First-principles data

crystal & case & functional & remark & Zn 2p core-level binding energy shift relative to the Zn average in the defect-free film [eV] \\
\hline
amorphous In-Ga-Zn oxide (In:Ga:Zn = 1:1:2) & Zn atom (neighbours O at 1.92, 1.94 and 2.07 Å; H at 1.62 Å; nearest metal Zn at 2.73 Å; 1.62 Å from the defect) at an O vacancy holding one H (charge -1; as H on metal; the missing O was bonded to 1 In, 1 Ga and 2 Zn; nearest metals In at 2.0 Å, Zn at 2.0 Å, Zn at 2.1 Å, Ga at 2.2 Å and Zn at 3.4 Å) & HSE06 ΔSCF on r2SCAN geometries & not checked against measurements; a learned potential made the glass; metals trap two of the electrons, and in HSE06 such forms are almost never as stable as charge +1; without the cell's charged background, about 0.2 eV higher per unit of positive charge & 0.19 \\
amorphous 2:1:3 indium-gallium-zinc oxide & Zn atom (neighbours O at 2.01, 2.01, 2.04, 2.11 and 2.16 Å; nearest metal Zn at 2.92 Å; 2.62 Å from the defect) at interstitial H (charge +1; as a hydroxyl; nearest metals Zn at 2.3 Å, Zn at 2.5 Å, Zn at 2.5 Å, Zn at 2.6 Å and Ga at 2.8 Å) & LAK ΔSCF on r2SCAN geometries & not checked against measurements; a learned potential made the glass; without the cell's charged background, about 0.2 eV higher per unit of positive charge & -0.01 \\